According to r²SCAN, PdNb(110) surface in P4/mmm (11.8 Å slab) has a γ_surf of 2.26 J/m^2.
At the GGA-PBEsol level, the (11-20) surface of CaHfO3 in R-3 (8.3 Å film) shows a CBM depth below vacuum of 2.30 eV.